Calculated properties

Within r2SCAN, Li2TaNbO4 (P-6m2) is found to have a heat capacity per unit mass at constant volume and 298 K of 0.424 kJ/(kg K). BaAsF5 (Pbcm) was studied in r2SCAN (remark: without LO-TO splitting), where its highest Γ-point phonon frequency equals 587 cm⁻¹.